Calculated properties

rev-vdW-DF2 run on SiH₃N(C(CH₃)(NCH₃))(CH₃)* → Me-amd* + SiH₃* on the Si-terminated NiSi₂(111) surface, Me-amd: N,N'-dimethylacetamidinate (remark: it probably has a faster way to split) finished: stretched N-Si bond length in the TS geometry (bond breaking) = 1.87 Å, magnitude of the TS imaginary frequency with the slab atoms held fixed = 150 cm^-1, total net Bader charge of the adsorbed species in the TS geometry = -0.25 e, zero-point energy contribution to the forward activation barrier = 0.00 eV